DFT results

formula & system & theory & smallest-magnitude principal component of the carbon-13 HFC tensor [MHz] & intermediate-magnitude principal value of the ¹³C hyperfine tensor [MHz] & principal ¹³C hyperfine coupling constant of largest magnitude [MHz] & part of the ¹³C hyperfine constant a$_{iso}$ due to core-electron spin polarization [MHz] \\
\hline
4H-carborundum & S$_\text{Si}$ defect, 4H polytype, charge -1, spin 1/2, on the quasi-cubic site of Si, about Cs symmetry, nucleus: C with 3 Si at 1.86 to 1.88 Å and 1 S at 1.92 Å, with the most spin, mean of 2 alike & HSE06 hybrid DFT & 101 & 101 & 153 & -18.2 \\